Calculated properties

DFT-r2SCAN gives YBi3V4O16 (C222) a hole mass along the a-axis of 0.75 m₀, a m$_h$* along b of 4.3 m₀ and a hole effective mass along the c axis of 6.4 m₀. r²SCAN with spin–orbit coupling predicts that La$_2$Ag$_2$As$_3$ (C2/m) has a valence-band spin splitting of 0.00 meV, a k-linear spin-splitting coefficient of the valence band of 0.00 eV Å, a spin splitting Δ$_{CB}$ of 0.00 meV and a spin-splitting parameter α of the conduction band of 0.00 eV Å.